First-principles data

- orthorhombic MgHgZnSe3 in Imm2: SevenNet-l3i5+D3(BJ) (machine-learned potential) modulus of rigidity (Hill average) 14.19 GPa, Young's modulus (Voigt–Reuss–Hill average) 38.95 GPa, polycrystalline Poisson's ratio ν (Hill average) 0.372, longitudinal sound velocity vl (polycrystalline) 3.526 km s⁻¹, S-wave velocity of the polycrystalline material 1.591 km s⁻¹, Debye temperature from elastic constants 180.2 K
- monoclinic C18H15NO2 in P21: r2SCAN+D4 (remark: doubtful: the cell isn't fully relaxed) conduction-band effective mass 2.52 m₀